Simulation summary

near-interface Mg_Ga with added H in a-SiO2/a-InGaZnO4 (model 2), 3.9 Å into the amorphous InGaZnO4 from interface 1 | HISS (remark: one site in one model; a metastable level in HSE06; the same calculation in HSE06 missed its lab check) | transition level above valence band of amorphous InGaZnO4 (+2/+1): 2.07 eV